Relaxed structures from a DFT study of the reaction H2(g) + CH3* → H* + CH4(g) (exchange with a surface group; the molecule's H atom bonds to the surface group's C atom, and the rest of the molecule stays on the surface) at a surface In atom on otherwise clean InAs(110)

They can include metastable forms and reference structures, such as a clean host or a free molecule. Learned potentials proposed many of the starting structures, and made any amorphous part.

A slab (As30CH18In30), relaxed in r2SCAN+rVV10 with the first 24 atoms held:
79
Lattice="12.9031 0 0 0 12.1652 0 0 0 25" pbc="T T F"
H 0 1.01 6
H 4.301 1.01 6
H 8.602 1.01 6
H 0 7.093 6
H 4.301 7.093 6
H 8.602 7.093 6
H 2.151 3.679 6.18
H 6.452 3.679 6.18
H 10.753 3.679 6.18
H 2.151 9.761 6.18
H 6.452 9.761 6.18
H 10.753 9.761 6.18
In 0 0 7.429
In 4.301 0 7.429
In 8.602 0 7.429
As 2.151 4.562 7.429
As 6.452 4.562 7.429
As 10.753 4.562 7.429
In 0 6.083 7.429
In 4.301 6.083 7.429
In 8.602 6.083 7.429
As 2.151 10.645 7.429
As 6.452 10.645 7.429
As 10.753 10.645 7.429
In 2.151 2.941 9.519
In 10.754 2.95 9.537
In 6.448 2.951 9.535
In 2.162 9.033 9.539
In 6.445 9.028 9.532
In 10.745 9.033 9.534
As -0.001 1.421 9.61
As 4.301 1.421 9.61
As 8.601 1.432 9.6
As -0.001 7.52 9.598
As 4.302 7.498 9.618
As 8.6 7.507 9.608
As 6.453 4.436 11.72
As 10.748 4.435 11.73
As 2.154 4.457 11.678
In 8.597 5.975 11.73
In 12.892 5.97 11.7
As 2.154 10.5 11.742
As 6.46 10.512 11.721
As 10.738 10.522 11.719
In 0.001 12.034 11.72
In 4.306 12.035 11.719
In 8.596 12.066 11.716
In 4.318 5.976 11.758
In 2.164 2.912 13.82
As 12.901 7.556 13.824
As 4.322 1.422 13.866
As 12.893 1.428 13.864
As 8.563 1.457 13.851
In 10.734 2.948 13.946
As 4.318 7.435 13.929
As 8.586 7.499 13.887
In 6.413 9.027 13.937
In 10.723 9.05 13.939
In 6.419 3.035 13.979
In 2.218 9.018 13.973
In 12.719 5.622 15.525
In 8.593 11.639 15.53
In 12.9 11.602 15.542
In 8.571 5.529 15.605
In 4.302 11.61 15.564
As 2.22 4.617 15.856
In 4.58 6.042 16.186
As 6.464 4.209 16.316
As 10.724 4.213 16.301
As 2.145 10.334 16.283
As 6.46 10.331 16.261
As 10.736 10.339 16.261
H 1.985 3.64 16.989
H 8.369 7.734 17.654
H 3.408 7.876 17.843
C 4.287 7.245 17.966
H 8.367 7.104 18.055
H 5.162 7.876 18.122
H 4.153 6.588 18.826

A slab (As30H14In30), relaxed in r2SCAN+rVV10 with the first 24 atoms held:
74
Lattice="12.9031 0 0 0 12.1652 0 0 0 25" pbc="T T F"
H 0 1.01 6
H 4.301 1.01 6
H 8.602 1.01 6
H 0 7.093 6
H 4.301 7.093 6
H 8.602 7.093 6
H 2.151 3.679 6.18
H 6.452 3.679 6.18
H 10.753 3.679 6.18
H 2.151 9.761 6.18
H 6.452 9.761 6.18
H 10.753 9.761 6.18
In 0 0 7.429
In 4.301 0 7.429
In 8.602 0 7.429
As 2.151 4.562 7.429
As 6.452 4.562 7.429
As 10.753 4.562 7.429
In 0 6.083 7.429
In 4.301 6.083 7.429
In 8.602 6.083 7.429
As 2.151 10.645 7.429
As 6.452 10.645 7.429
As 10.753 10.645 7.429
In 2.152 2.938 9.517
In 10.76 2.946 9.535
In 6.446 2.95 9.537
In 2.153 9.036 9.54
In 6.465 9.034 9.536
In 10.737 9.032 9.535
As 0.004 1.415 9.614
As 4.301 1.415 9.613
As 8.601 1.438 9.597
As 4.306 7.519 9.602
As 8.6 7.494 9.615
As 12.9 7.521 9.6
As 6.46 4.433 11.725
As 10.744 4.429 11.723
As 2.15 4.459 11.678
In 4.319 5.967 11.706
In 12.881 5.966 11.699
As 2.152 10.503 11.745
As 6.468 10.521 11.721
As 10.737 10.517 11.723
In 4.308 12.039 11.732
In 12.896 12.037 11.731
In 8.605 12.073 11.712
In 8.605 5.977 11.755
In 2.15 2.87 13.79
As 4.337 7.548 13.832
As 12.866 7.547 13.827
As 4.346 1.442 13.867
As 8.602 1.44 13.87
As 12.858 1.438 13.868
As 8.6 7.399 13.938
In 6.543 9.036 13.937
In 10.66 9.031 13.939
In 6.492 3.022 13.984
In 10.712 3.018 13.984
In 2.149 9.037 13.985
In 4.317 11.609 15.538
In 12.893 11.607 15.542
In 4.617 5.657 15.57
In 12.601 5.652 15.561
In 8.606 11.626 15.568
As 2.154 4.635 15.813
In 8.607 5.892 16.16
As 6.533 4.189 16.343
As 10.678 4.194 16.342
As 2.154 10.346 16.283
As 6.459 10.32 16.265
As 10.749 10.32 16.267
H 2.144 3.66 16.967
H 8.6 7.012 17.489
